Calculated properties

cubic PbTiO3 in Pm-3m by GGA-PBE => enthalpy of formation -2.30 eV/atom; vs experiment: PbTiO3 (macedonite, P4mm): formation enthalpy -1198.7 kJ/mol, or -2.4847 eV/atom (298.15 K)